According to r2SCAN meta-GGA, HfTi2AlN (space group No. 63) has a ρ of 7.10 g cm⁻³, an energy above the convex hull of competing phases of -1 meV/atom, a crystal binding energy relative to isolated atoms of 5.91 eV per atom and an electronic density of states at the Fermi level N(EF) of 0.45 per eV per atom.

At the r2SCAN meta-GGA level, Y2NiS (space group No. 63) shows an elongation of the Wulff shape of 1.03, a Wulff shape flatness of 1.421, a fractional area of the dominant set of symmetry-equivalent faces on the Wulff polyhedron of 53 %, an area-averaged γ of the equilibrium crystal shape (ECS) of 0.90 J/m², a formation energy E_f of 5 nm NPs of -1.157 eV per atom and a sphericity (Wulff construction) of 0.84.

According to r2SCAN meta-GGA, Bi8CoSi7O28 (space group No. 1) (remark: the magnetic order is undecided) has a magnetic moment per atom of 0.11 μ_B/atom.

According to r2SCAN meta-GGA, K3Zn2HF6 (space group No. 139) has a shear modulus of elasticity of 26 GPa and a tensile modulus of 69 GPa.